Computed values

| Compound | Space group | Case | Theory | Result |
|---|---|---|---|---|
| Pb$_3$SeSn$_2$Te$_4$ | R-3m, No. 166 | - | LDA | V/N 30.4 Å³/atom |
| RbO | Immm | - | PBEsol | V/N 21.7 Å³/atom |
| 1T-HfSe2 | P-3m1 | +0.8% uniaxial strain along [1-100] | rVV10 | strain energy 0.532 meV per atom; uniaxial normal stress (compression negative) 0.828 GPa |
| OsSi4As4 | P1 | on the lattice of OsSi4P4 | r2SCAN | static relative permittivity 16.6 |
| Al$_2$LuSi$_2$ | P-3m1, No. 164 | - | PET-OMat-S (machine-learned potential) | V/N 19.5 Å³/atom |
| GaAl2NP2 | Imm2 | - | vdW-DF2 | bulk elastic modulus 85 GPa |
| CaMg$_2$S$_3$ | Immm, No. 71 | - | HSE06 | V/N 19.4 Å³/atom |
| Ni3Sn-type AlLa$_3$ | P6$_3$/mmc, No. 194 | - | PBEsol | density of electronic states g(E) within roughly 0.2 eV on either side of the Fermi level 1.172 states/eV per atom |